Computed values

Formula	Symmetry	Method	Result
GaRaO₆I	P312, No. 149	HSE06+BSE	binding energy Eb of the lowest-energy direct exciton 1.344 eV; real part of the complex refractive index at 589 nm with excitonic effects 1.868
HfNa₂Cl₄Br₂	I4/m, No. 87	r2SCAN+D3(BJ)-ATM	electron effective mass 2.78 mₑ